DFT results

InGaZnO4 in the amorphous state, O atom (bonded to 1 In, 2 Ga and 1 Zn; 3.79 Å from the defect) at interstitial H (charge -1; as H on metal; nearest metals Zn at 1.7 Å, Ga at 1.7 Å, Zn at 2.7 Å, Ga at 3.2 Å and Ga at 3.2 Å) / DFT (r2SCAN) (remark: not checked against measurements; a learned potential made the glass; usually not the lowest form at this charge; without the cell's charged background, about 0.2 eV higher per unit of positive charge; with the core hole its sign may differ) / initial-state O 1s binding-energy shift (relative to its element's mean in the defect-free film) 0.34 eV / initial-state O 1s binding-energy shift (relative to the same atom without the defect) 0.06 eV